Q: What does r²SCAN with half a core hole give for an O atom (of a hydroxyl; neighbours Ga at 1.84 Å (which has 4 O), Ga at 1.89 Å (5 O); H at 1.044 Å; 1.04 Å from the defect) at interstitial H (charge +1; as a hydroxyl; nearest metals Ga at 2.3 Å, Ga at 2.4 Å, Zn at 2.4 Å, Ga at 2.7 Å and Ga at 2.8 Å) in Ga-Zn-O in the amorphous phase (Ga:Zn at. ratio 5:1) (broadening width 1 eV, energies corrected to reproduce the experimental peak in ZnO) (remark: such values missed their lab check; a learned potential made the glass)?
A: The onset of the O K-edge absorption (where the cross-section reaches 0.25 Mb) is 534.61 eV, the centroid of the O K-edge absorption (over 528 to 548 eV) is 540.83 eV, the peak energy of the O K-edge absorption (1st of 2 peaks) is 538.8 eV and the peak energy of the O K-edge absorption (2nd of 2 peaks) is 542.5 eV.

Q: What does optB86b-vdW on r²SCAN geometries give for interstitial Ta in Ti2CN (I41/amd) (an ordered alloy) (remark: not checked against measurements; it pushes an atom of Ti off its site)?
A: The solution energy (against bulk Ta) is 8.74 eV.

Q: What does HSE06 on r²SCAN geometries give for an H atom (neighbours Ga at 1.59 Å (which has 4 O); nearest O at 2.64 and 2.69 Å) at an O vacancy holding one H (charge +1; as H on metal; the missing O was bonded to 1 In and 2 Ga; nearest metals Ga at 1.8 Å, In at 2.3 Å, Zn at 2.8 Å, Zn at 2.8 Å and Zn at 3.1 Å) in In-Ga-Zn oxide (amorphous, 1:2:1 metal atomic ratio) (remark: such values missed their lab check, which had only other elements; a learned potential made the glass)?
A: The quadrupole coupling C_Q of ²H is 0.068 MHz and the field-gradient asymmetry η is 0.15.

Task: estimate the HSE06 on r²SCAN geometries result for a Ga atom (bonded to 4 O; to 5 O without the defect; 3.87 Å from the defect) at an O vacancy with one H 6.8 Å away (charge +1; as H on metal; the missing O was bonded to 2 In, 1 Ga and 1 Zn; the metals nearest to the vacant site are Zn at 1.9 Å, In at 1.9 Å, Ga at 2.3 Å, In at 2.5 Å and In at 3.4 Å) in amorphous In-Ga-Zn oxide (In:Ga:Zn = 3:2:1) (remark: such values missed their lab check; a learned potential made the glass; includes a lasting rearrangement of the glass).
Answer: quadrupole coupling C_Q of ⁷¹Ga 20.9 MHz

Task: estimate the r²SCAN result for a vacancy of N next to interstitial H in BN (F-43m) (charge +2) (remark: such values missed their lab check, which had only other elements; the H fills the vacancy).
Answer: initial-state B 1s binding-energy shift from the perfect crystal (one atom 1.6 Å from the defect's centre) 1.58 eV and initial-state B 1s binding-energy shift from the perfect crystal (mean over 3 atoms 1.9 Å from the defect's centre) 2.06 eV

Task: estimate the optB88-vdW//rev-vdW-DF2 result for Ru(EtCp)2 adsorbed on Al/Ru-terminated RuAl(110) (remark: the same calculation in rev-vdW-DF2 missed its lab check).
Answer: adsorption energy (negative if bound) -1.35 eV and formation energy (against Ru(s), CH4(g) and H2(g)) 12.76 eV

Task: estimate the harmonic transition-state theory on RPBE//rev-vdW-DF2 result for the reaction H2O* → OH* + H* on Mo(110) precovered with 2.3 acac per nm² (1.75 nm² cell, acac: acetylacetonate) (remark: the layer rearranges into a lower form than its reference; the layer has a lower arrangement that the search missed; the barrier may be too high, as the path starts above the reactants' lowest state).
Answer: log10 of the backward rate constant in s⁻¹ (300 °C, per site at unit coverages) -0.7

Task: estimate the HSE06 ΔSCF on r²SCAN+rVV10 geometries result for a Zn atom (bonded to 3 O of the surface) of the adsorbed product of the step ZnEt* → Zn* + Et* (earlier: ZnEt2 dissociates at its bond to Et) on bare m-ZrO2(-111) surface (adsorption density 0.75 nm⁻²) (remark: not checked against measurements; the product may have lower forms; less sure, as electrons probably drifted into a level that the hole pulls down).
Answer: core-level Zn 2p3/2 binding-energy shift (relative to Zn bonded to 2 C in gaseous ZnEt2) -0.37 eV

Q: What does r²SCAN give for an O atom (bonded to 1 In, 1 Ga and 1 Zn at 1.81 to 2.06 Å) in In-Ga-Zn oxide (amorphous, 2:3:1 metal atomic ratio) (quenched structure 7, no defects) (remark: such values missed their lab check; a learned potential made the glass)?
A: The quadrupole coupling C_Q of ¹⁷O is 5.13 MHz and the field-gradient asymmetry η is 0.38.

Q: What does r²SCAN give for the V_Si–He complex in orthorhombic titanium disilicide (Cmcm, No. 63) (most stable inequivalent Si site, He with 6 Ti + 6 Si neighbours, including the vacancy formation energy, gaseous He reference, Si removed to elemental Si) (remark: not checked against measurements)?
A: The solution energy (without zero-point energy) is 2.42 eV and the solution energy (with zero-point energy) is 2.50 eV.

Q: What does harmonic transition-state theory on optB88-vdW//rev-vdW-DF2 give for the splitting of adsorbed Ta(CH3O)4(NH3) into adsorbed Ta(CH3O)4(NH2) and one hydrogen adatom on the nitrogen-terminated (10-11) plane of epsilon-phase TaN (remark: the same calculation in rev-vdW-DF2 missed its lab check on barriers; a bond is so stretched that an adsorbate may be little more than its pieces)?
A: The log10 of the backward rate constant in s⁻¹ (300 °C, per site at unit coverages) is -4.0.

Q: What does HISS give for the O interstitial at the a-SiO2/a-InGaZnO4 interface, structural model 2 (in a-InGaZnO4, 4.0 Å from interface 2, bonded to 2 In + 1 Zn for q = +2 and 2 In + 1 Zn for q = -2) (remark: one site in one model; the glass itself may hold the carrier; the defect moves or rebonds away from this site; the same calculation in HSE06 missed its lab check)?
A: The transition level above valence band of amorphous InGaZnO4 (+2/+1) is 0.90 eV.

Task: estimate the GGA-PBEsol result for Zn on Ta's site at the 1/2⟨111⟩ edge dislocation in Ta (Im-3m) (Burgers vector 1/2⟨111⟩, line along ⟨112⟩, glide plane (110), one defect per 8.0 Å of line).
Answer: distance from Zn to its nearest atom (at the core) 2.57 Å, Löwdin charge of Zn (at the core) 1.14 e, distance of its best site from the core's centre 0.8 Å and excess Voronoi volume of its best site in the clean core -2.7 %

Task: estimate the GGA-PBEsol result for the band of the scissor of SiH2 bonded to Cl and Ge (one mode per cell) at the reacting site after the step SiH3Cl(g) → SiH2Cl* + H* (at the two atoms of one dimer (bare Si and bare Ge)) on bare silicon (001) surface with a 2×1 reconstruction (slab model with a cell area of 2.4 nm²) (remark: not checked against measurements; the product may have lower forms).
Answer: infrared intensity (per cell, field normal to the surface) 27 km/mol

Q: What does r²SCAN ΔSCF on r²SCAN+rVV10 geometries give for an N atom (in C6H16HfN2; bonded to 2 C and Hf, and to Ga of the surface) of the adsorbed product of the step O-H* + O-Hf(NEtMe)3* → (O)2Hf(NEtMe)2* + HNEtMe (earlier: Hf(NEtMe)4 binds at O-H and loses NEtMe as HNEtMe) on amorphous InGaZnO4 with 6.9 OH per nm² (coverage 0.86 per nm²) (remark: not checked against measurements; one small patch, and a learned potential made the glass; the surface is metastable, as it has a lower form; the product may have lower forms)?
A: The core-level N 1s binding-energy shift (relative to N bonded to 2 C and Hf in gaseous Hf(NEtMe)4) is 1.05 eV, the initial-state part of the N 1s shift (relative to N bonded to 2 C and Hf in gaseous Hf(NEtMe)4) is 2.03 eV and the final-state (screening) part of the N 1s shift (relative to N bonded to 2 C and Hf in gaseous Hf(NEtMe)4) is -0.98 eV.

Q: What does r²SCAN+rVV10 on rescaled PBEsol geometries give for the C adatom on the (110) surface of cubic nickel monoaluminide (Pm-3m, No. 221) (bulk-terminated (5 4 -1) vicinal surface with [1-11] steps and 10.5 Å wide terraces, C in a step site with 9.9 Å of step per C, coordinated to 1 Ni of the step edge, 1 Ni of the terrace, 1 Al of the step edge and 1 Al of the terrace) (remark: not checked against measurements)?
A: The energy relative to its best terrace site is 0.14 eV.

Task: estimate the r²SCAN+rVV10 result for an O atom (in a molecule with no bond to the surface; bonded to C and Si) of intact adsorbed SiMe3(OEt) on (2×2)-O/Ru(0001) (0.25 ML, hcp hollow) (adsorption density 0.99 nm⁻²).
Answer: bond length O-C 1.43 Å, bond length O-Si 1.66 Å and height above the adsorbate-free surface's top heavy atom 1.7 Å

Task: estimate the r²SCAN result for an O atom (bonded to 3 Ga; 3.53 Å from the defect) at interstitial H (charge -1; as a hydroxyl; nearest metals Ga at 2.3 Å, Zn at 2.6 Å, Zn at 2.7 Å, Ga at 2.7 Å and Ga at 3.4 Å) in Ga-Zn-O in the amorphous phase (Ga:Zn at. ratio 1:5) (remark: not checked against measurements; a learned potential made the glass; metals trap two of the electrons, and in HSE06 such forms are almost never as stable as charge +1; without the cell's charged background, about 0.2 eV higher per unit of positive charge; with the core hole its sign may differ).
Answer: initial-state O 1s binding-energy shift (relative to its element's mean in the defect-free film) 0.15 eV and initial-state O 1s binding-energy shift (relative to the same atom without the defect) -0.10 eV

Task: estimate the HSE06 ΔSCF on r²SCAN+rVV10 geometries result for a surface Al atom (bonded to 5 O; 1.6 Å below the adsorbate-free surface's top heavy atom) beside reacted BCl3 (split into BCl2 (on O) and Cl (on Al)) on OH-terminated α-Al2O3(0001) with terminal and bridging OH densities of 5.1 and 5.1 nm⁻², respectively (adsorption density 0.73 nm⁻²) (remark: its lab check passed, but had no case like this; its calibration, in a metal, may not carry over; other products may be lower).
Answer: core-level Al 2p3/2 binding energy (from the vacuum level of the adsorbate-free surface, calibrated to one measured line) 80.34 eV

Task: estimate the r²SCAN result for an O interstitial in zinc-blende gallium arsenide (-2 charge state, Td symmetry).
Answer: mean distance from O to 4 Ga neighbours (for the defect's O, 64-site cell, one k-point) 2.069 Å and net spin moment 0 μB

Q: What does harmonic transition-state theory on rev-vdW-DF2 give for the reaction Cu(CF2C(O)CHC(CF3)O)(hfac)* → Cu(CF2C(O)CHC(CF3)O)* + hfac* on Al/Cu-terminated η2-CuAl(001) (axes b < c < a) (hfac: hexafluoroacetylacetonate) (remark: this method missed its lab check on barriers; only an estimate, as no saddle converged; further bonds break past the saddle)?
A: The log10 of the forward rate constant in s⁻¹ (200 °C) is 9.0, the log10 of the forward rate constant in s⁻¹ (300 °C) is 9.7, the log10 of the forward rate constant in s⁻¹ (400 °C) is 10.2 and the log10 of the backward rate constant in s⁻¹ (300 °C, per site at unit coverages) is 4.0.

Q: What does r²SCAN give for Y on the Al site complexed with the N self-interstitial in 2H-aluminum nitride (net charge +3 e) (remark: such values missed their lab check; an unsure alignment)?
A: The initial-state N 1s binding-energy shift from the perfect crystal (one atom 3.1 Å from the defect's centre, the lower in value of 2 sorts there) is 0.80 eV, the initial-state N 1s binding-energy shift from the perfect crystal (one atom 3.1 Å from the defect's centre, the higher in value of 2 sorts there) is 0.88 eV, the initial-state N 1s binding-energy shift from the perfect crystal (one atom 3.6 Å from the defect's centre) is 1.31 eV and the initial-state N 1s binding-energy shift from the perfect crystal (one atom 4.8 Å from the defect's centre) is 2.24 eV.

Q: What does LAK with a full core hole on r²SCAN geometries give for an O atom (neighbours Zn at 1.97 Å (which has 4 O), In at 2.10 Å (6 O), In at 2.19 Å (4 O), In at 2.42 Å (7 O); 3.58 Å from the defect) at an O vacancy (charge 0; the missing O was bonded to 3 In and 1 Ga; nearest metals In at 1.9 Å, In at 2.1 Å, In at 2.3 Å, Ga at 2.9 Å and Zn at 3.3 Å) in In-Ga-Zn oxide (amorphous, 3:1:2 metal atomic ratio) (remark: such values missed their lab check; a learned potential made the glass)?
A: The shift of the onset of the O K-edge absorption (relative to the same atom without the defect) is 0.31 eV and the shift of the centroid of the O K-edge absorption (relative to the same atom without the defect) is 0.21 eV.

Q: What does HSE06+D3(BJ)//r²SCAN+rVV10 give for a 2-atom Fe cluster on hydroxylated monoclinic HfO2(-111), with 2.3 terminal OH and 2.3 bridging OH per nm² (lowest-energy isomer identified, without surface reaction) (remark: the same calculation in r2SCAN+rVV10 missed its lab check)?
A: The binding energy per atom against isolated adatoms (positive if bound) is 0.24 eV, the energy to detach one atom as an isolated adatom is 0.48 eV and the binding energy per atom against free atoms (positive if bound) is 1.86 eV.

Task: estimate the rev-vdW-DF2//r²SCAN+rVV10 result for the reaction (O)2Ti(NMe2)2* + H2O → (O)2Ti(NMe2)(OH)* + HNMe2 (co-reactant's ligand exchange; following O-H* + Ti(NMe2)4 → O-Ti(NMe2)3* + HNMe2 and then O-H* + O-Ti(NMe2)3* → (O)2Ti(NMe2)2* + HNMe2; the grafted Ti is bonded to two O of the surface) on hydroxylated anatase TiO2(001) surface with a terminal OH density of 4.7 nm⁻² (1.28 nm² simulation cell) (remark: not checked against measurements; the starting fragment isn't quite the equation's).
Answer: reaction energy (from the separated reactants to the separated products) -0.23 eV, reaction energy (from the separated reactants to the adsorbed products, before desorption) -1.07 eV and desorption energy of the gaseous product 0.84 eV

Task: estimate the PBE0-D3(BJ)/SMD//B3LYP-D4 with 12 explicit outer waters result for the aqueous equilibrium [FeBr(H2O)5]²⁺ + Br⁻ ⇌ [FeBr2(H2O)4]⁺ + H2O (remark: the same calculation in ωB97M-V/SMD missed its lab check; the method's mean absolute error on like measurements is 3.3 log units).
Answer: log10 of the binding constant at 25 °C -1.1

Q: What does r²SCAN give for Cl on the Cu site at the CSL interface between Al-terminated θ-CuAl2(001) and O-terminated α-quartz SiO2(0001) (one solute atom per 1.08 nm², with SiO2 strained 3.5% and -0.4% to fit a 3:5 surface-cell match at 15° rotation) (remark: not checked against measurements; an idealized interface, with no sites tried inside the SiO2; the partner has distorted; a lower structure may exist; the solute relaxes over 1 Å off that site)?
A: The segregation energy from its most stable form, off the lattice sites beside an empty Cu site, in bulk CuAl2 (negative if bound) (most stable site) is -3.33 eV.

Task: estimate the r²SCAN result for PtAl2 (Fm-3m) (fluorite-type structure, in compression along [110], other stresses relaxed).
Answer: volume change (at 0.8% compressive strain) -0.2 %, volume change (at 2% compressive strain) -0.5 %, volume change (at 4% compressive strain) -0.9 % and volume change (at 5% compressive strain) -1.0 %

Task: estimate the r²SCAN+rVV10 on r²SCAN geometries result for the recoil ejection of Cl from the surface of initially clean asymmetric-dimer Ge(100)-p(2×2) with Cl added to a coverage of 3.1 × 10¹⁴ atoms/cm² (outward normal impulse on an outermost chlorine atom bound to 1 surface germanium atom, 1.28 nm² simulation cell at 0 K) (remark: the same calculation in r2SCAN missed its lab check on differences between elements' cohesive energies).
Answer: frozen-atom removal energy (to take neutral Cl far away with every atom frozen) 3.67 eV

Task: estimate the B2GP-PLYP-D3(BJ)//ωB97X-D3(BJ) result for gaseous BCl2(hmds) (name: (bis(trimethylsilyl)amino)dichloroborane) (remark: not checked against measurements; the ion is at best metastable).
Answer: anion vertical detachment energy 1.48 eV

Task: estimate the HSE06 result for Sn_In defect near the interface between amorphous HfO2 and the amorphous In2O3 beneath it (a-In2O3 side of interface 1, d = 3.0 Å) (remark: one site in one model; a metastable level; the glass itself may hold the carrier; includes a wider rearrangement of the stack; involves a charge at which the stack's own anions bond to each other; this method missed its lab check).
Answer: transition level above valence band of amorphous In2O3 (+3/+2) 2.01 eV

Q: What does r²SCAN on r²SCAN+rVV10 geometries give for the adsorbed product of the step SiH2I2 → SiH2I* + I* on bare TiN(100) (coverage 0.86 per nm²) (remark: the program warned about the relaxation's electronic state; the product may have lower forms)?
A: The work function with the adsorbate is 4.37 eV.